{"compound": "SnSe2", "space_group": "R-3m", "method": "LDA", "remark": "doubtful: it relaxed to a cell whose proportions differ from the given one's by over 8%", "single-crystal elastic constant C13 [GPa]": 21.29, "single-crystal elastic constant C33 [GPa]": 30.67, "single-crystal elastic constant C44 [GPa]": 10.12, "Poisson's ratio (Voigt–Reuss–Hill average)": 0.286}